Computed values

A neutral Au vacancy (12-fold site) in Cu2Au10Ca in P-1, triclinic (26-atom cell, μi = μi(pure element)) was studied in HSE06 (remark: doubtful: it includes the strain energy of another functional's geometry), where its E_form equals 0.92 eV.

Within HSE06, neutral vanadium on the Sc site in V3ScB8 in P6/mmm, hexagonal (48-atom cell, μi = μi(pure element)) (remark: doubtful: it includes the strain energy of another functional's geometry) is found to have an E_form of 1.16 eV.